Simulation summary

Formula  Symmetry  Method  Result
CuZn2GaO4  Pmn21, no. 31  r²SCAN  density 5.76 g/cm³; energy above competing phases 102 meV/atom; cohesive energy 4.12 eV/atom
tetragonal SnO2 (100) with a L21 Co2FeAl (110) overlayer  -  r2SCAN+rVV10  shortest distance across 1.79 Å; interface dipole -1.23 eV
AcCoSi  P213  r²SCAN  magnetic moment 0.0 μB/atom
MnFe6CoRhPt  P4mm, no. 99  r²SCAN  magnetic moment 2.4 μB/atom